Calculated properties

Within r²SCAN, wz-Al0.75Sc0.25N with a cation-site La concentration of 12.5% (zero stress, one Al30Sc12La6N48 SQS supercell, coherent switching path through the planar layered-hexagonal structure) (remark: not checked against measurements) is found to have a barrier height for polarization switching of 176.2 meV per formula unit, an energy offset of the reversed-polarization state from the starting state, without dopant migration of 16.5 meV per formula unit and a P_s along c (ΔP/2) of 107.0 μC/cm².
the reaction Mo(N(CH3)2)4* → Mo(N(CH3)2)3* + N(CH3)2* on Si-terminated tetragonal MoSi2(112) precovered with 15.7 Si per nm² (1.65 nm² cell) was studied in optB88-vdW//rev-vdW-DF2 (remark: the same calculation in rev-vdW-DF2 missed its lab check on clean surfaces' barriers; the surface itself rearranges; the layer rearranges into a lower form than its reference; an adsorbed state may be short-lived; the barrier may be too high, as the path starts above the reactants' lowest state; the search may have missed a lower arrangement of the layer; the layer is metastable), where its forward barrier E_a,fwd, referenced to the adsorbed reactant equals 1.06 eV.
An O atom (bonded to 2 In, 1 Ga and 1 Zn at 1.87 to 2.57 Å) in amorphous phase of In-Ga-Zn-O with 3:1:2 cation stoichiometry (quenched sample no. 7, free of defects) was studied in r2SCAN with semicore states (remark: such values missed their lab check; a learned potential made the glass; the sign means little, as η is near 1), where its ¹⁷O NMR quadrupolar coupling parameter C_Q equals -2.61 MHz.
the gas-phase dissociative electron attachment e⁻ + TiCl(OMe)2 → TiCl(OMe) + OCH3⁻ was studied in B2GP-PLYP-D3(BJ)//ωB97X-D3(BJ) (remark: not checked against measurements), where its E_th (thermochemical, 0 K) equals 3.15 eV.
An In atom (with a share of the trapped electrons; neighbours O at 2.16, 2.23, 2.27, 2.31 and 2.44 Å; nearest metal Zn at 2.71 Å; 1.89 Å from the defect) at an O vacancy (charge 0; the missing O was bonded to 2 In and 1 Zn; nearest metals Zn at 1.7 Å, In at 1.9 Å, In at 2.1 Å, In at 3.3 Å and Zn at 3.5 Å) in amorphous phase of In-Ga-Zn-O with 2:1:3 cation stoichiometry was studied in r2SCAN ΔSCF (remark: not checked against measurements; a learned potential made the glass; it may ionize in a larger cell), where its core-electron binding energy shift ΔCEBE of In 3d from the In mean in the defect-free film equals -0.39 eV.
Within PBEsol, a defect pair of the H interstitial and a substitutional Si impurity (H_i–Si_Ge) in Ge (at the measured lattice, charge -1, C3v symmetry, local vibrational mode: the highest of 3, mainly a stretch of Si-H) (remark: the cell may be too small; rough, as the stretch pulls hard on its neighbours) is found to have a harmonic wavenumber for a supercell of 64 lattice sites with single-k-point sampling of 1557 cm^-1.
Within BEEF-vdW on rev-vdW-DF2 geometries, an ordered monolayer of the aminosilane C16H21NSi (O-H* + R-SiMe2(NMe2) → O-SiMe2R* + HNMe2, R = biphenyl-4-yl) on α-quartz SiO2(0001) with 9.7 geminal silanols per nm² (1.95 molecules per nm², 2 per cell) (remark: not checked against measurements) is found to have a grafting energy per molecule from the vapour onto the ungrafted surface (favourable when negative) of -1.10 eV.
the reaction CH3NC(CH3)NCH* + O* → CH3NC(CH3)NC* + OH* on the Ir(111) surface was studied in optB88-vdW//rev-vdW-DF2 (remark: not checked against measurements), where its ΔE of reaction with adsorbates at infinite separation equals 0.14 eV.
Within DD-r2SCAN, a defect pair of the H interstitial and an O-for-N substitution (H_i–O_N) in gallium nitride (GaN) (ground-state structure at each charge state q) (remark: not checked against measurements) is found to have a P_min (q = 0), lowest principal value of the elastic dipole tensor P_ij (P > 0 for expansion) of 2.5 eV, a second-largest principal component of the elastic dipole tensor for charge state 0 (positive if the defect expands the lattice) of 5.0 eV and an elastic dipole tensor, max. principal value (q = 0, > 0 for expansion) of 6.6 eV.
Within r2SCAN+rVV10, the reaction Ge-O + HF → Ge-F + H-O of one molecule with one Ge-O bond in amorphous GeO2 (at one 1.75 Å bond picked as typical, with the attacked Ge bonded to 4 O, and the leaving O to 2 Ge at an angle of 132° to the bond) (remark: this method missed its lab check on reaction energies; a learned potential made the glass; the attacked bond doesn't fully break) is found to have an energy change on reaction, starting from the free gas and the gas-free glass (negative when favoured) of -0.27 eV.
wurtzite AlN with Ca on 16.7% of the cation sites and Zr on 16.7% of the cation sites ((0001) film at -2% biaxial strain, one quasi-random Al32Ca8Zr8N48 cell, single domain) was studied in r²SCAN (remark: the same calculation in r2SCAN+rVV10 missed its lab check), where its d33,f along the film normal equals 4.89 pm/V.
an isolated pair of neutral Zn and Bi atoms (lowest electronic state found, relative to the separate atoms) was studied in scalar-relativistic Hartree-Fock (remark: not checked against measurements), where its interaction energy at a separation of 0.8 Å equals 549.8 eV, its interaction energy at a separation of 0.9 Å equals 341.8 eV and its interaction energy at a separation of 1 Å equals 214.1 eV.
One HF molecule in H12Si108 model of a-Si:H with 10% H (passing through one cell's bottleneck, a ring of 10 Si, centre 2.08 Å from the closest atom of the undisturbed matrix, closest approach of H to Si 2.29 Å) was studied in rev-vdW-DF2 on r2SCAN+rVV10 geometries (remark: not checked against measurements; a learned potential made the glass; for the intact gas, which may also react with the glass), where its bottleneck energy of the easiest permeation path through the glass, relative to the permeant in vacuum equals 3.17 eV and its diffusion barrier (highest point on the lowest-barrier path through the glass, relative to the lowest-energy site) equals 3.49 eV.
Within HISS + transition-state theory with a kT/h prefactor, defect-free O site near the all-amorphous interface of HfO2 on InGa3Zn2O8 (1.7 Å into the amorphous InGa3Zn2O8 from interface 2, total charge +1, reaction: O-H → H on another O, sought towards the channel's middle) (remark: one path at one site in one model; not checked against measurements) is found to have a base-10 logarithm of the zero-point-corrected forward rate in s⁻¹ at 125 °C of 7.5, a base-10 logarithm of the zero-point-corrected forward rate in s⁻¹ at 400 °C of 9.9, a log10 of the reverse-reaction rate per second with zero-point vibrational energy correction, 125 °C of -0.7 and a log10 of the reverse-reaction rate per second with zero-point vibrational energy correction, 400 °C of 5.1.
a shorted capacitor of polar (Pca21) Hf0.5Zr0.5O2 (111) between Co(0001) electrodes (6 cation planes thick, ordered alloy, hcp Co strained to fit the film, abrupt single-domain model, polarization counted from cubic fluorite) was studied in RPBE on r2SCAN+rVV10 geometries (remark: the same calculation in r2SCAN+rVV10 missed its lab check; includes any change in the interface's bonding), where its n-type SBH difference between polarization states (away from minus toward the electrode) equals 0.01 eV.
hydrogen interstitial (H_i) in amorphous In-Zn oxide with In:Zn = 2:1 (168-atom supercell, sample 5, E_F at the CBM, referenced to ½H2) was studied in HSE06 (relaxed in HSE06) (remark: a learned potential made the glass; not checked against measurements), where its formation energy at the most stable site in charge state -1 (hydride only at charge -1) equals 0.64 eV.
Within detailed balance with unit sticking on RPBE//rev-vdW-DF2, BHBr2/Mo(110) (remark: the same calculation in rev-vdW-DF2 missed its lab check on binding energies; some starts fell apart, so it may be short-lived) is found to have a log10 k_des (s⁻¹) at 200 °C of -1.0, a log10 k_des (s⁻¹) at 300 °C of 2.1 and a log10 k_des (s⁻¹) at 400 °C of 4.3.
Within PBE0-D3(BJ) on r2SCAN+rVV10 geometries, the reaction Si-O + HCl → Si-Cl + H-O of one molecule with one Si-O bond in amorphous Si-O-C network in which 9% of the atoms are C and none are H (model stoichiometry Si42C10O64) (attack at the Si of one SiO4 unit, 1.63 Å bond taken as typical, leaving O shared by 2 Si with a bridging angle of 134°) (remark: barely checked against measurements; the glass is a bond-switching model; probably about 0.2 eV too low, to judge by coupled cluster on molecules; the attacked bond doesn't fully break) is found to have an energy of the transition state with respect to the separated reactants (free molecule and glass) of 1.61 eV and a transition-state energy above the molecule's lowest state beside the bond of 0.67 eV.
the reaction SiH3* → SiH2* + H* on Cu(111) was studied in RPBE//rev-vdW-DF2 (remark: not checked against measurements), where its ΔE of reaction with adsorbates at infinite separation equals 0.20 eV.
The reaction Mo(MeCp)(CO)2(NO) → Mo(MeCp)(CO)(NO)* + CO (Mo(MeCp)(CO)2(NO) = dicarbonyl(methylcyclopentadienyl)(nitrosyl)molybdenum) at a full inhibitor layer of acetic acid (bound by AcOH + NH2* → C2H3O2* + NH3; 4.3 per nm²) on amorphous Si3N4 with 4.3 NH2 and 4.3 NH per nm² (1.16 nm² cell) was studied in optB88-vdW//r2SCAN+rVV10 (remark: not checked against measurements; an unconfirmed saddle; its edge-sharing tetrahedra may be unusually reactive; one patch of a glass that a learned potential made; the slab has a lower form), where its apparent barrier (transition state vs. separated reactants) equals 1.61 eV, its activation energy from the adsorbed state equals 2.68 eV and its ΔE_TS, inhibited minus uninhibited surface, each at its best site equals 1.34 eV.
Within RPBE, a regular Zn-O bond near the interface of amorphous SiO2 on amorphous InGaZnO4 (0.6 Å into the amorphous SiO2 from interface 1, total charge 0, reaction: Zn-O + H2O → Zn-OH + H-O) (remark: one path at one site in one model; the bonds that change differ from those named; not checked against measurements) is found to have an energy of the reaction-path starting point relative to the neutral site and H2O at infinite separation of 0.08 eV, a TS energy referenced to the separated reactants, neutral site and gas-phase H2O of 2.62 eV and a formation energy of the final state from the neutral site and gas-phase H2O of 2.43 eV.
Within transition-state theory on HSE06-D3(BJ)//r2SCAN+rVV10 with a ωB97M-V cluster correction, the reaction Si-H* + MoO2Cl2 → Si-MoO2Cl* + HCl (ligand exchange on a hydrogen-ended surface) on Si0.5Ge0.5(100)-(2×1), with one H on each dimer atom (1.22 nm² cell) (remark: not checked against measurements; one random arrangement of the alloy) is found to have a log10 of the rate constant in s⁻¹ from the adsorbed state at 300 °C of 0.7 and a log10 of the rate constant in s⁻¹ from the adsorbed state at 400 °C of 2.5.
Within HSE06 on r2SCAN geometries, an H atom (neighbours Zn at 1.72 Å (which has 3 O), Zn at 1.82 Å (4 O); nearest O at 2.49 and 2.65 Å) at interstitial H (charge -1; as H on metal; nearest metals Zn at 1.7 Å, Zn at 1.8 Å, Ga at 3.0 Å, Ga at 3.0 Å and Zn at 3.2 Å) in amorphous InGaZnO4 (remark: such values missed their lab check, which had only other elements; a learned potential made the glass; usually not the lowest form at this charge) is found to have a ²H quadrupole coupling C_Q (eQV_zz/h) of -0.033 MHz and an asymmetry η_Q of the quadrupole coupling tensor of 0.86.
Within r2SCAN+rVV10, the reaction C2F3O2* + H* → CF3COOH at a full inhibitor layer of CF3COOH (bound by CF3COOH + OH* → C2O2F3* + H2O; 3.6 per nm²) on amorphous Al2O3 with 7.2 OH/nm² (lateral cell area: 1.11 nm²) (remark: one patch of a glass that a learned potential made; the slab has a lower form) is found to have a H–O separation at the saddle point for the bond that forms of 1.17 Å, an O–H separation at the saddle point for the bond that breaks of 1.28 Å, an O–Al separation at the saddle point for the bond that breaks of 2.29 Å, a minimum possible magnitude of the transition state's imaginary frequency of 688 cm^-1 and a zero-point energy (ZPE) correction to the activation barrier of -0.13 eV.
Within PBEsol ΔSCF on r2SCAN geometries, a defect pair of the F interstitial and a substitutional Ga impurity (F_i–Ga_Si) in Si (charge 0, atom: F with 1 Si at 1.66 Å and 1 Ga at 1.99 Å, part of the defect) (remark: such values missed their lab check, which had only other elements; one k-point can split like atoms by about 0.3 eV) is found to have a F 1s core-level shift with respect to the fluorine interstitial in the +1 charge state of -1.42 eV.
the gas-phase ion-pair dissociation e⁻ + ZnCl2(C2H4) → ZnCl(C2H4)⁺ + Cl⁻ + e⁻ was studied in ωB97M-V//ωB97X-D3(BJ) (remark: not checked against measurements), where its E_th (thermochemical, 0 K) equals 7.46 eV.
oxygen vacancy (V_O) in a-In2O3 was studied in HSE06 (remark: a learned potential made the glass; not checked against measurements; the RPA puts such levels lower in energy; some of its traps are shallow in r2SCAN, and may ionise in a larger cell), where its standard deviation across samples of the thermodynamic (+2/0) transition level, each charge state at its most stable site equals 0.11 eV.
an isolated pair of neutral Cl and Ir atoms (lowest electronic state found, relative to the separate atoms) was studied in scalar-relativistic Hartree-Fock (remark: not checked against measurements), where its interaction energy at a separation of 0.7 Å equals 589.9 eV, its interaction energy at a separation of 0.8 Å equals 358.1 eV and its interaction energy at a separation of 0.9 Å equals 218.5 eV.
Within ωB97M-V//ωB97X-D3(BJ), gaseous TaOI (name: iodooxotantalum) (remark: not checked against measurements; a ground state's spin is unsure) is found to have a vertical IP of 7.90 eV, an AIE of 7.74 eV and an electron affinity (adiabatic) of 2.00 eV.
the gas-phase reaction NBr → N + Br was studied in a collision-limit estimate on ωB97M(2)//PBE0-D3(BJ) (remark: not checked against measurements), where its maximum possible log10 k∞ at 200 °C, k∞ in s⁻¹ equals -7.0, its maximum possible log10 k∞ at 300 °C, k∞ in s⁻¹ equals -3.2 and its maximum possible log10 k∞ at 400 °C, k∞ in s⁻¹ equals -0.5.
Within RPBE on r2SCAN geometries, copper interstitial in amorphous Ru50Zr50 (geometry-optimized from the largest cavities, site average) (remark: the same calculation in r2SCAN missed its lab check; a learned potential made the glass; single hops understate the barrier to diffusion) is found to have an energy barrier of the most facile single hop of 0.62 eV.
Within optB88-vdW//r2SCAN+rVV10, tricarbonyl(trimethylenemethane)ruthenium adsorbed on a full inhibitor layer of trimethoxy(propyl)silane (bound by Si(nPr)(OMe)3 + H* → SiC5H13O2* + CH4O; 2.3 per nm²), less one molecule per cell, on hydroxylated monoclinic ZrO2(-111), with 4.5 bridging OH per nm² (1.33 nm² cell) (remark: not checked against measurements) is found to have a non-dissociative adsorption energy (negative if bound) of -1.23 eV.